Computed values

Crystal	Symmetry	Functional	in-plane birefringence
LiBr$_{3}$·2H$_{2}$O	P1, triclinic	derived from perturbation theory for the dielectric response (r2SCAN)	0.433
As$_{2}$O	Pmn2$_{1}$, orthorhombic	derived from perturbation theory for the dielectric response (r2SCAN)	0.414
C$_{2}$HgN$_{2}$S$_{2}$	C2/m, monoclinic	derived from perturbation theory for the dielectric response (r2SCAN)	0.646
C$_{4}$CuN$_{3}$	Pmn2$_{1}$, orthorhombic	derived from perturbation theory for the dielectric response (r2SCAN)	0.764
Cl$_{2}$MgO$_{4}$	C2/m, monoclinic	derived from perturbation theory for the dielectric response (r2SCAN)	0.272
BrInO	Pmmn, orthorhombic	derived from perturbation theory for the dielectric response (r2SCAN)	0.205
LiClO2	P42/ncm	derived from perturbation theory for the dielectric response (r2SCAN)	0.000
CaI3(SCN)	P21	derived from perturbation theory for the dielectric response (r2SCAN)	0.837
Br$_{3}$Cl$_{2}$O$_{4}$Y	P$\bar{1}$, triclinic	derived from perturbation theory for the dielectric response (r2SCAN)	0.426
GaS	C2/m	derived from perturbation theory for the dielectric response (r2SCAN)	0.170
CaCl$_{2}$O$_{4}$	C2/m, monoclinic	derived from perturbation theory for the dielectric response (r2SCAN)	0.230
GeOSe	Cmc21	derived from perturbation theory for the dielectric response (r2SCAN)	0.622
Ge$_{2}$NiSe$_{4}$	P2/m, monoclinic	derived from perturbation theory for the dielectric response (r2SCAN)	0.251
CdAlCl4	P-1	derived from perturbation theory for the dielectric response (r2SCAN)	0.003
Cd$_{2}$Cl$_{3}$	C2/m, monoclinic	derived from perturbation theory for the dielectric response (r2SCAN)	0.078
P$_{2}$S$_{2}$Se	C2, monoclinic	derived from perturbation theory for the dielectric response (r2SCAN)	0.310
TlI5	P-1	derived from perturbation theory for the dielectric response (r2SCAN)	1.553
AuCuH$_{2}$Se$_{2}$	P2/c, monoclinic	derived from perturbation theory for the dielectric response (r2SCAN)	0.494
AsClSi	Pmn2$_{1}$, orthorhombic	derived from perturbation theory for the dielectric response (r2SCAN)	0.197
BrLuS	Pmmn, orthorhombic	derived from perturbation theory for the dielectric response (r2SCAN)	0.033
ordered In$_{0.5}$Ga$_{0.5}$S	Cm, monoclinic	derived from perturbation theory for the dielectric response (r2SCAN)	0.326